Compound  Symmetry  Case  Functional  Remark  Result
Al(C2H5)2 adsorbed on Al/Sc-terminated Al3Sc(111)  -  -  optB88-vdW//rev-vdW-DF2  the same calculation in rev-vdW-DF2 missed its lab check  energy of formation from Al(s), CH$_4$(g) and H$_2$(g) 1.52 eV
gas-phase dissociative ionization e⁻ + SiH2(NMe3) → SiH2⁺ + NMe3 + 2 e⁻  -  -  ωB97M-V//ωB97X-D3(BJ)  not checked against measurements  thermodynamic threshold (T = 0 K) 10.41 eV
AlN(0001), with NH2 on three in four of the top Al atoms and NH3 on the rest  -  band of the rock of NH2 bonded to Al (the 3rd highest in wavenumber of 3 such; 2 modes per cell), 1.0 nm² cell  GGA-PBEsol  the slab has an unscreened polarization field  mean harmonic wavenumber weighted by IR intensity 726 cm-1
gaseous Ir(CNMe)⁻  -  singlet, anion of: (methyl isocyanide)iridium  PBE0-D3(BJ)//ωB97X-D3(BJ)  -  electronic energy of the triplet state with respect to the singlet state 0.62 eV
pair of neutral Sn and Pb atoms in vacuum  -  lowest-energy state found, separate α and β spatial orbitals  scalar-relativistic r2SCAN  spin-contaminated, so the true ground state's may differ  excess of α over β electrons at an interatomic distance of 0.5 Å 0.00
NH$_2$/NH-terminated β-Si$_3$N$_4$(0001) (6.0 NH$_2$/nm², 6.0 NH/nm²)  -  etch step (*N)2(*NH)SiBr + HF(g) → (*N)2SiBrF···*NH2 (HF adding across the Si-N back bond (to *NH)), 1.50 nm² surface cell  HSE06-D3(BJ)//r2SCAN+rVV10 with a ωB97M-V cluster correction  r2SCAN+rVV10 missed its lab check on barriers; a higher saddle may lie on the way  activation energy from the adsorbed state 1.56 eV; TS energy relative to isolated reactants 0.93 eV
gas-phase reaction MoCl5 + Si(CH3)(OSiH3)3 → Mo(CH3)Cl4 + SiCl(OSiH3)3  -  second reactant: a molecular model of a methyl; surface modeled: a low-k organosilicate  ωB97M-V//ωB97X-D3(BJ)  not checked against measurements  298 K reaction enthalpy -17.2 kJ/mol; Δ$_r$G(100 °C, 1 bar) -28.1 kJ/mol; Δ$_r$G(200 °C, 1 bar) -30.1 kJ/mol; Δ$_r$G(300 °C, 1 bar) -32.1 kJ/mol; Δ$_r$G(400 °C, 1 bar) -33.9 kJ/mol
OH-containing amorphous SiO$_2$ (OH/Si molar ratio 1/6, cell composition Si$_{36}$O$_{75}$H$_6$)  -  one triplet O2 molecule, at the top of the barrier in one periodic cell's bottleneck, closest contact 1.97 Å between O of the gas and H of the glass, opening centred 0.63 Å from the nearest atom of the undisturbed structure  r2SCAN+rVV10  the glass is a bond-switching model; the search can miss sites where the gas takes an electron or reacts  atoms-in-molecules (AIM) net molecular charge -0.02 e; integrated spin density on the molecule divided by the free-molecule value 0.99; molecular bond length d 1.224 Å; largest shift in position of a host atom 2.04 Å; E$_{strain}$ (glass) 0.77 eV
hexagonal zirconium ruthenium phosphide  -  at the r2SCAN equilibrium geometry  LAK + Boltzmann transport with a constant mean free path  the same calculation in r2SCAN missed its lab check; a component's sign depends on the scattering that is assumed; so anisotropic that a polycrystal's value can lie far from the mean  ordinary R$_H$ (B ∥ a, B → 0, 295 K) -0.020 ×10⁻¹⁰ m³/C; low-field ordinary R$_H$ (295 K, H ∥ c) 17.3 ×10⁻¹⁰ m³/C; 295 K ordinary Hall coeff. (low field, avg. over directions, − for electrons, + for holes) 5.77 ×10⁻¹⁰ m³/C
gas-phase insertion Pt(CH3)2(cod) + SiF2 → Pt(SiF2CH3)(CH3)(cod)  -  cod: 1,5-cyclooctadiene  ωB97X-D3(BJ)  -  Pt–C interatomic distance for the bond that reacts in the first reactant 2.06 Å; Pt–C Mayer bond order in the first reactant (reacting bond) 0.93; Hirshfeld partial charge on the Pt atom of the first reactant 0.36 e
gas-phase dissociation GeHMeCl2 → GeMeCl2 + H  -  -  ωB97M-V//ωB97X-D3(BJ)  not checked against measurements  BDE at 0 K 3.39 eV
tetragonal copper dialuminide (CuAl$_2$)  I4/mcm, no. 140  In on the Cu site, chemical potentials bounded by the elemental phases or spontaneous vacancy formation, competing compounds not considered  RPBE on r2SCAN geometries  not checked against measurements  In impurity formation energy in the Cu-rich limit, referenced to bulk In 1.88 eV; In impurity formation energy in the Al-rich limit, referenced to bulk In 1.43 eV